DFT results

## SrCu2Al3 in P6/mmm
BEEF-vdW results
calculated electronic band gap: 0.00 eV

## AgHg2InSe2S2 in Fmm2
LDA results
remark: doubtful: the gap is so narrow that the bands may be crossed or inverted
calculated electronic band gap: 0.02 eV

## TeOSe in P21/m
HSE12 results
calculated electronic band gap: 2.19 eV

## Si₃Ge₂Sn in I4̄m2, uniaxial [001] strain of -3.6%, laterally clamped
HSE06 results
calculated electronic band gap: 0.58 eV

## lanthanum palladium manganese germanide (LaPdMnGe₂) in I4̄m2
LDA results
calculated electronic band gap: 0.00 eV

## CuIn₂PSe₂ in I4̄m2, under 8 GPa
evGW0@r2SCAN results
calculated electronic band gap: 0.56 eV

## ordered Mg₀.₅Zn₀.₅CuGa in P3̄m1, in the unit cell of MgIr₂ZnGa₂
LDA results
calculated electronic band gap: 0.00 eV

## Pt5Au in P4/mmm, at 15 GPa
TPSS results
calculated electronic band gap: 0.00 eV